First-principles data

| compound | system | functional | remark | binding energy (positive if bound) relative to 2 separate atoms of interstitial H 6.3 Å into the amorphous In3GaZn2O8 (Fermi level at the CBM of amorphous In3GaZn2O8) [eV] |
|---|---|---|---|---|
| V_O–2H complex near the interface of a-HfO2 on a-In3GaZn2O8 | 2.9 Å into the amorphous In3GaZn2O8 from interface 1 | HSE | one site in one model; includes a wider rearrangement of the stack; a lower structure may be missing; not checked against measurements | -0.67 |